DFT results

[rev-vdW-DF2] Ta(CH3OH)(CH3O)2N adsorbed on the N-terminated (10-11) surface of ε-TaN: adsorbate Ta–N bond length = 2.01 Å